formula & space group & system & theory & remark & result \\
\hline
gallium arsenide (GaAs) & - & gallium vacancy adjacent to a tin-on-gallium substitution, charge 0, spin 1, about Cs symmetry, nucleus: As with 4 Ga at 2.45 to 2.48 Å, 4.1 Å from the atom with the most spin, mean of 2 alike & HSE06 & probably depends on the cell's size; the isotropic part lacks core polarization; in a test radical the isotropic part was over 25% off the all-electron value & ⁷⁵As A-tensor principal value closest to zero -1.76 MHz; ⁷⁵As A-tensor principal value (second largest in magnitude) -2.21 MHz; principal HFCC A(⁷⁵As), greatest in magnitude 26.3 MHz \\
ditantalum nitride (Ta$_2$N) & P-3m1 & random distribution of Cu on the Ta sublattice, 12.1 per 100 lattice sites, or 18% of the Ta sites & r2SCAN on PBEsol geometries & - & rough proportion of the projected density of states (PDOS) at the Fermi energy due to tantalum 81 %; rough proportion of the projected density of states (PDOS) at the Fermi energy due to nitrogen 8 %; rough proportion of the projected density of states (PDOS) at the Fermi energy due to copper 11 % \\
antipolar orthorhombic (Pbca) HfO2 with La on 6.25% of the cation sites and compensating vacancies on 1.56% of the O sites & - & clamped to the polar phase's (111) plane at -1% biaxial strain, in its own lowest orientation, one quasi-random Hf30La2O63 cell & HSE06 on r2SCAN+rVV10 geometries & not checked against measurements & highest occupied electronic level measured from that of the polar Pca2_1 film, with energies lined up at the anions -0.02 eV; conduction-band offset relative to the polar Pca21 film (anion-aligned) 0.03 eV \\
interstitial Si near the interface of Si4O5N2 on Si(001) & - & 0.3 Å into the amorphous Si4O5N2 from interface 1, bonded to 1 N + 3 Si at charge +2, bonded to 1 O + 2 Si at charge -2 & TASK & one site in one model; includes a wider rearrangement of the stack; the defect moves or rebonds away from this site; a charge may be bound only by the small cell; the same calculation in HSE06 missed its lab check & Hubbard U of the defect level, U_eff, with q = -1 as the middle charge state -0.61 eV \\
a-InGaZnO (In:Ga:Zn = 1:4:1) & - & In atom (bonded to 5 O; to 4 O without the defect; 3.85 Å from the defect) at interstitial H (charge -1; as a hydroxyl; nearest metals Ga at 2.4 Å, Ga at 2.5 Å, In at 2.5 Å, Ga at 3.3 Å and Ga at 3.5 Å) & LAK on r2SCAN geometries & such values missed their lab check, which had only other elements; a learned potential made the glass; the structure isn't a minimum in HSE06; metals trap two of the electrons, and in HSE06 such forms are almost never as stable as charge +1; includes a lasting rearrangement of the glass & indium-115 quadrupolar coupling C_Q -252 MHz \\
4H-silicon carbide & - & native carbon interstitial adjacent to a gallium-on-silicon substitution, 4H polytype, charge 0, spin 1/2, on the quasi-cubic site of Si, about Cs symmetry, nucleus: Si with 4 C at 1.79 to 1.86 Å, 1.79 Å from the atom with the most spin, mean of 2 alike & PBEsol on HSE06 geometries & - & Voronoi atomic spin population ρ 0.049 electrons \\
luzonite Ga3AlAs4 & P-43m & Ta on Al's site, an ordered alloy, with the pure elements as reservoirs & rev-vdW-DF2 with HSE06 band edges & not checked against measurements & defect formation enthalpy with the Fermi energy at midgap 3.00 eV; preferred defect charge q with the electron chemical potential at mid-gap 0.00 e \\
ferroelectric strontium bismuth tantalate & - & fluorine in an interstitial position, with the pure elements as reservoirs & rev-vdW-DF2 with HSE06 band edges & a lower state may be missing; not checked against measurements & defect formation enthalpy with the Fermi energy at midgap -1.38 eV; preferred defect charge q with the electron chemical potential at mid-gap -1 e \\
amorphous Al2O3 with 7.2 OH per nm² & - & surface O atom (bonded to 2 Al; accepting an H bond from N; 1.0 Å below the adsorbate-free surface's top heavy atom) beside reacted Ta(NtBu)(NEt2)3 (turned into C16H41N4Ta (with H2 from the slab, on O)), coverage 0.45 per nm² & r2SCAN ΔSCF on r2SCAN+rVV10 geometries & its lab check passed, but had no case like this; one small patch, and a learned potential made the glass; the surface is metastable, as it has a lower form; other products may be lower & O 1s BE (vs. E$_{vac}$ of the adsorbate-free surface, one-point calibration to experiment) 534.45 eV; O 1s chemical shift referenced to the substrate's own O 1s line -1.58 eV; O 1s initial-state shift vs. the substrate line -1.46 eV; final-state term of ΔE$_B$(O 1s) relative to the substrate peak -0.12 eV \\
a-InGaZnO (In:Ga:Zn = 1:2:1) & - & Ga atom (neighbours O at 1.87, 1.90 and 1.92 Å; H at 1.57 Å; nearest metal Zn at 3.00 Å; 1.57 Å from the defect) at an O vacancy holding one H (charge +1; as H on metal; the missing O was bonded to 2 Ga and 1 Zn; nearest metals Ga at 1.6 Å, Zn at 2.6 Å, Ga at 2.7 Å, Ga at 2.9 Å and Ga at 3.1 Å) & HSE06 on r2SCAN geometries & such values missed their lab check; a learned potential made the glass & C_Q (e²qQ/h) of ⁷¹Ga 29.5 MHz; quadrupole asymmetry parameter η 0.71 \\
2H-stacked MoS$_2$ (P63/mmc) in which antimony substitutes for 1% of the sulfur atoms (impurity density 3.7×10²⁰ cm⁻³) & - & bulk layered crystal, periodic array of neutral dopants, at the undoped r2SCAN+rVV10 lattice, no spin-orbit coupling & LAK on r2SCAN+rVV10 geometries & not checked against measurements & number of delocalised holes introduced per dopant 1 \\
zirconium nitride (ZrN) & Fm-3m & boron diffusing interstitially, at rest B takes a site of N and pushes that atom out & r2SCAN & not checked against measurements & E$_m$ (3D diffusion, without ZPE) 2.68 eV; 3D migration energy barrier E$_m$ with zero-point correction 2.65 eV \\